| formula | symmetry | system | theory | remark | result |
|---|---|---|---|---|---|
| Mn4CuGaC2 | P-6m2 | - | MACE-MPA-0 (machine-learned potential) | without LO-TO splitting | highest Γ-point phonon frequency 524 cm-1 |
| Ag2 Cd1 S2 Se2 Si1 | C2 | -0.8% axial strain in the [010] direction | r2SCAN | - | hole conductivity effective mass (directional harmonic mean) 1.008 mₑ; strain energy per atom 0.147 meV per atom; tension-positive uniaxial stress -0.226 GPa |
| Ge2 Pb1 S1 Se2 | Imm2 | - | PBEsol | - | V/N 23.4 Å^3/atom |
| Mn1 O3 Zr1 | R3c | biaxially strained by +1.5% in the (0001) plane, cell otherwise fixed | MS2 | - | net magnetization 0.00 μB per atom |